Simulation summary

We ran r²SCAN+rVV10 on the reaction Si2Cl6 → SiCl3* + SiCl3* (dissociative adsorption; SiCl3 = trichlorosilyl) on Si(100)-p(2×2), bare, with buckled dimers (1.18 nm² cell) and found that its difference in surface-normal dipole per cell, reacted surface without any gaseous product minus the step's starting surface (positive towards the vacuum) is -0.12 e Å.
We ran r²SCAN+rVV10 on the etch step (*Ge)GeH2(OH) → *GeH + GeH(OH)(g) (GeH(OH) leaving) on (111)-oriented germanium in which every top surface atom carries one H atom (1.25 nm² cell) and found that its transition-state shift in the cell's outward dipole moment, referenced to the surface before the step is 0.35 e Å, its Hirshfeld charge at the saddle point on the H atom taking part in the reaction is -0.03 e and its shift in the out-of-plane dipole per cell relative to the pre-step surface (positive toward vacuum, after reaction and loss of any volatile product) is 0.14 e Å.
We ran r²SCAN+rVV10 on the reaction ZrCl4 → ZrCl3* + Cl* (dissociative adsorption) on bare α-quartz SiO2(0001), closed by siloxane bridges (1.44 nm² cell) and found that its Δμ_z per cell at the TS relative to the surface before reaction (z along the outward normal) is -0.56 e Å.
When the reaction N-H* + AlBr3 → N-AlBr2* + HBr (first ligand exchange) on β-Si3N4(0001) terminated with 6.0 NH2 and 6.0 NH groups per nm² (1.50 nm² cell) is calculated with r²SCAN+rVV10, the difference in surface-normal dipole per cell, reacted surface without any gaseous product minus the step's starting surface (positive towards the vacuum) is -1.11 e Å.